{"compound": "Bi2SSe2", "system": "neutral Se vacancy (3-fold site) in a sheet, 35-atom cell", "method": "PBEsol", "remark": "doubtful", "electron affinity [eV]": 5.10}
{"compound": "tetragonal H4K2Mg", "space_group": "I4/mmm", "system": "(001) surface, 13.4-Å-thick slab", "method": "r2SCAN", "electron affinity [eV]": 0.35}
{"compound": "triclinic As2BaSe6Te2", "space_group": "P-1", "system": "(110) surface, 4.3-Å-thick slab", "method": "HSE06", "electron affinity [eV]": 3.21}
{"compound": "12H polytype of CdI2", "space_group": "P-3m1", "system": "2D form, 2-layer stack", "method": "LDA", "electron affinity [eV]": 3.86}
{"compound": "triclinic H2InO5P", "space_group": "P-1", "system": "(100) surface, 10.4-Å-thick slab", "method": "HISS", "electron affinity [eV]": 4.01}
{"compound": "tetragonal CLi2N2", "space_group": "I4/mmm", "system": "(100) surface, 3.7-Å-thick slab", "method": "LDA", "electron affinity [eV]": 1.60}
{"compound": "trigonal PtSSe", "space_group": "P-3m1", "system": "2D form, 1 ML", "method": "r²SCAN+D3(BJ)", "remark": "doubtful", "electron affinity [eV]": 4.86}
{"compound": "orthorhombic Ag2BiSbSe4", "space_group": "Imma", "system": "(110) surface, 5.7-Å-thick slab", "method": "SG4", "electron affinity [eV]": 3.48}
{"compound": "trigonal F6FeLiRa", "space_group": "P312", "system": "(11-20) surface, 10.6-Å-thick slab", "method": "HISS", "electron affinity [eV]": 3.85}
{"compound": "orthorhombic At", "space_group": "Cmce", "system": "2D form, 2-layer stack", "method": "HSE06+D3", "electron affinity [eV]": 4.68}
{"compound": "orthorhombic BaBrHO", "space_group": "Pnma", "system": "(010) surface, 4.3-Å-thick slab", "method": "PBEsol+D3", "electron affinity [eV]": 2.00}
{"compound": "rhombohedral Ge2Sr", "space_group": "R-3m", "system": "(11-20) surface, 8.2-Å-thick slab", "method": "HSE06", "electron affinity [eV]": 3.16}